Simulation summary

With r²SCAN+rVV10, we obtain for a polar tetragonal (P4mm) PbTiO$_3$(001) slab between the (001) faces of two short-circuited platinum electrodes (13 cation planes thick, ending in TiO2, fcc Pt strained to fit the film, abrupt single-domain model, planes counted from the interface that the polarization points away from) (remark: not checked against measurements) a DOS(E$_F$) of cation plane 13 of 0.25 per eV per cation. With r²SCAN+rVV10, we obtain for a polar tetragonal (P4mm) BaTiO$_3$(001) slab between the (001) faces of two short-circuited aluminum electrodes (17 cation planes thick, ending in BaO, fcc Al strained to fit the film, abrupt single-domain model, planes counted from the interface that the polarization points away from) (remark: not checked against measurements; an electrode reconstructed) a DOS(E$_F$) of cation plane 13 of 0.012 per eV per cation, a DOS(E$_F$) of cation plane 14 of 0.77 per eV per cation, a DOS(E$_F$) of cation plane 15 of 0.0087 per eV per cation, a DOS(E$_F$) of cation plane 16 of 0.65 per eV per cation and a DOS(E$_F$) of cation plane 17 of 0.010 per eV per cation.